DFT results

With r2SCAN shifted to the HSE06 gap, we obtain for monoclinic Y2SmPmN4 in P2/m an index of refraction at 589 nm for light polarized perpendicular to the ab-plane of 2.84, a real part of the refractive index for E ∥ b at 589 nm of 2.85 and a refractive index na at 589 nm of 2.85.
Calculations on tetragonal PdFeTeO6 in P42nm with r2SCAN+U shifted to the HSE06 gap yield a refractive index perpendicular to the c axis at 589 nm of 1.38 and an index of refraction along c at a wavelength of 589 nm of 2.71.
With r2SCAN+U shifted to the HSE06 gap, we obtain for NiFeCrO4 in P21 an index of refraction at 589 nm almost perpendicular to the ab-plane of 2.25, a real part of the refractive index for E ∥ b at 589 nm of 2.27 and a refractive index n at 6° from [100] (λ = 589 nm) of 2.27.
Calculations on monoclinic UTlTe2Br in P21/m with r2SCAN+rVV10 shifted to the HSE06 gap yield a refractive index n at 26° from [100] (λ = 589 nm) of 2.71, a principal index of refraction at λ = 589 nm with vibration direction 10° from c of 2.96 and a real part of the refractive index for E ∥ b at 589 nm of 3.42.
Calculations on ErMnO3 in P63cm with r2SCAN+U shifted to the HSE06 gap yield a refractive index perpendicular to the c axis at 589 nm of 2.16 and an index of refraction along c at a wavelength of 589 nm of 2.21.
Calculations on monoclinic BiErNa2S4 in P2/m with r2SCAN shifted to the HSE06 gap yield an index of refraction at 589 nm almost perpendicular to the ab-plane of 2.55, a real part of the refractive index for E ∥ b at 589 nm of 2.80 and a refractive index n at 5° from [100] (λ = 589 nm) of 2.81.
With r2SCAN+rVV10 shifted to the HSE06 gap, we obtain for C22H18O8Zn in C2 an index of refraction along c at a wavelength of 589 nm of 1.81, a refractive index at 589 nm normal to the bc plane of 1.95 and a real part of the refractive index for E ∥ b at 589 nm of 2.01.
Calculations on rhombohedral ZnAgF6 in R-3 with r2SCAN shifted to the HSE06 gap yield a refractive index perpendicular to the c axis at 589 nm of 2.41 and an index of refraction along c at a wavelength of 589 nm of 2.64.
Calculations on orthorhombic potassium hypochromate in Fmm2 with r2SCAN+U shifted to the HSE06 gap yield a refractive index na at 589 nm of 1.74, a real part of the refractive index for E ∥ b at 589 nm of 1.78 and an index of refraction along c at a wavelength of 589 nm of 1.76.
With r2SCAN+U+rVV10 shifted to the HSE06 gap, we obtain for AgWCl6 in P-1 a principal index of refraction at λ = 589 nm with vibration direction 37° from c of 2.34, a principal index of refraction at λ = 589 nm with vibration direction 53° from c of 2.47 and a refractive index n at 37° from [100] (λ = 589 nm) of 2.70.
With r2SCAN shifted to the HSE06 gap + SOC, we obtain for tetragonal CsPbBF4Cl2 in P-4m2 a refractive index perpendicular to the c axis at 589 nm of 1.86 and an index of refraction along c at a wavelength of 589 nm of 1.63.
With r2SCAN shifted to the HSE06 gap, we obtain for tetragonal AlBiO3 in P4mm a refractive index perpendicular to the c axis at 589 nm of 2.40 and an index of refraction along c at a wavelength of 589 nm of 2.20.